Calculated properties

alpha-quartz silica [P3221, No. 154], aluminum–fluorine defect pair (Al_Si–F_O), charge -1, spin 1/2, about C1 symmetry, nucleus: O with 2 Si at 1.60 to 1.63 Å, 1.63 Å from the atom with the most spin / r²SCAN on HSE06 geometries (remark: this charge is never the stable one; in a test radical the isotropic part was over 25% off the all-electron value) / isotropic ¹⁷O hyperfine coupling a: -43.3 MHz / axial ¹⁷O hyperfine coupling b (A∥ = a + 2b): -4.99 MHz
hafnium oxide [Pca21, No. 29], oxygen vacancy, charge +1, spin 1/2, on the O site with 3 Hf at a mean 2.10 Å, about C1 symmetry, nucleus: O with 3 Hf at 2.05 to 2.14 Å, 3.24 Å from the atom with the most spin, mean of 2 alike / r²SCAN on HSE06 geometries (remark: the electron may be partly the host's own; in a test radical the isotropic part was over 25% off the all-electron value) / isotropic ¹⁷O hyperfine coupling a: -14.4 MHz / axial ¹⁷O hyperfine coupling b (A∥ = a + 2b): -4.02 MHz